Calculated properties

hedenbergite (CaFeO6Si2) by B3LYP => bulk modulus 97 GPa; vs experimental value: bulk modulus 120 GPa (hedenbergite, single crystal, 298 K, adiabatic)